Simulation summary

CSiTa₂ (P6₃/mmc) was studied in DFT (r2SCAN), where its zz component of the C electric-field-gradient tensor in its principal axis system equals -0.06 ×10²¹ V/m² and its η of the EFG at C equals 0.00.

CuK₂NbS₄ (Fddd) was studied in r²SCAN+rVV10, where its zz component of the K electric-field-gradient tensor in its principal axis system equals 0.72 ×10²¹ V/m², its η of the EFG at K equals 0.47, its K NQCC (absolute value) equals 1.05 MHz, its highest NQR transition frequency for K equals 0.543 MHz, its zz component of the Cu electric-field-gradient tensor in its principal axis system equals -1.55 ×10²¹ V/m² and its η of the EFG at Cu equals 0.51.

MnNb₃O₈ (Cm) was studied in r²SCAN+U, where its zz component of the Mn electric-field-gradient tensor in its principal axis system equals 1.31 ×10²¹ V/m², its η of the EFG at Mn equals 0.23, its Mn NQCC (absolute value) equals 10.4 MHz and its highest NQR transition frequency for Mn equals 3.10 MHz.

C₁₀H₁₈Cu₂N₄O₁₀ (P-1) was studied in r²SCAN+rVV10, where its zz component of the Cu electric-field-gradient tensor in its principal axis system equals -8.24 ×10²¹ V/m², its η of the EFG at Cu equals 0.30, its Cu NQCC (absolute value) equals 43.8 MHz and its highest NQR transition frequency for Cu equals 22.3 MHz.

Cl₄CsOV (C2) was studied in r²SCAN+rVV10, where its zz component of the Cs electric-field-gradient tensor in its principal axis system equals 2.68 ×10²¹ V/m², its η of the EFG at Cs equals 0.25, its Cs NQCC (absolute value) equals 0.222 MHz, its highest NQR transition frequency for Cs equals 0.047 MHz, its zz component of the V electric-field-gradient tensor in its principal axis system equals 2.13 ×10²¹ V/m² and its η of the EFG at V equals 0.69.

Within r²SCAN+rVV10, TaF₅ (tantalum(V) fluoride) (Cc) is found to have a zz component of the Ta electric-field-gradient tensor in its principal axis system of 53.6 ×10²¹ V/m², a η of the EFG at Ta of 0.05, a Ta NQCC (absolute value) of 4107 MHz and a highest NQR transition frequency for Ta of 880 MHz.

Within DFT (r2SCAN), AuBi₄Pd₅ (I4) is found to have a zz component of the Bi electric-field-gradient tensor in its principal axis system of 22.4 ×10²¹ V/m², a η of the EFG at Bi of 0.89, a Bi NQCC (absolute value) of 228 MHz and a highest NQR transition frequency for Bi of 35.5 MHz.

Within DFT (r2SCAN), Zr2Cu2Au (P4/mbm) is found to have a zz component of the Zr electric-field-gradient tensor in its principal axis system of -6.31 ×10²¹ V/m², a η of the EFG at Zr of 0.65, a Zr NQCC (absolute value) of 26.8 MHz, a highest NQR transition frequency for Zr of 7.52 MHz, a zz component of the Cu electric-field-gradient tensor in its principal axis system of 2.30 ×10²¹ V/m² and a η of the EFG at Cu of 0.59.

YCo2Al8 (Pbam) was studied in DFT (r2SCAN), where its zz component of the Y electric-field-gradient tensor in its principal axis system equals -4.69 ×10²¹ V/m² and its η of the EFG at Y equals 0.68.

Within DFT (r2SCAN), CCaGe₂Mo₂ (P4/mmm) is found to have a zz component of the Ca electric-field-gradient tensor in its principal axis system of -1.87 ×10²¹ V/m², a η of the EFG at Ca of 0.00, a Ca NQCC (absolute value) of 1.84 MHz, a highest NQR transition frequency for Ca of 0.394 MHz, a zz component of the Mo electric-field-gradient tensor in its principal axis system of 18.5 ×10²¹ V/m² and a η of the EFG at Mo of 0.68.

Within r²SCAN+U, NaTiCl2F2 (C2/c) is found to have a zz component of the F electric-field-gradient tensor in its principal axis system of 3.30 ×10²¹ V/m² and a η of the EFG at F of 0.67.

Within r²SCAN+rVV10, C₁₅H₁₃KN₂OS₂ (P-1) is found to have a zz component of the K electric-field-gradient tensor in its principal axis system of 1.60 ×10²¹ V/m², a η of the EFG at K of 0.78, a K NQCC (absolute value) of 2.33 MHz, a highest NQR transition frequency for K of 1.28 MHz, a zz component of the O electric-field-gradient tensor in its principal axis system of 16.3 ×10²¹ V/m² and a η of the EFG at O of 0.42.

Within DFT (r2SCAN), Au₂CuMg₈ (Immm) is found to have a zz component of the Cu electric-field-gradient tensor in its principal axis system of 2.07 ×10²¹ V/m², a η of the EFG at Cu of 0.73, a Cu NQCC (absolute value) of 11.0 MHz and a highest NQR transition frequency for Cu of 5.98 MHz.

Within r²SCAN+U, CrCs₂F₆I (I4/mmm) is found to have a zz component of the Cs electric-field-gradient tensor in its principal axis system of 1.88 ×10²¹ V/m², a η of the EFG at Cs of 0.00, a Cs NQCC (absolute value) of 0.156 MHz, a highest NQR transition frequency for Cs of 0.033 MHz, a zz component of the Cr electric-field-gradient tensor in its principal axis system of 9.74 ×10²¹ V/m² and a η of the EFG at Cr of 0.00.

FeNi4Pt (C2/m) was studied in DFT (r2SCAN), where its zz component of the Fe electric-field-gradient tensor in its principal axis system equals 1.08 ×10²¹ V/m² and its η of the EFG at Fe equals 0.40.

Cu₄Fe₂O₁₅Sr₄Y₂ (Fmmm) was studied in r²SCAN+U, where its zz component of the Sr electric-field-gradient tensor in its principal axis system equals 2.56 ×10²¹ V/m², its η of the EFG at Sr equals 0.15, its Sr NQCC (absolute value) equals 18.9 MHz, its highest NQR transition frequency for Sr equals 3.15 MHz, its zz component of the Y electric-field-gradient tensor in its principal axis system equals -5.16 ×10²¹ V/m² and its η of the EFG at Y equals 0.62.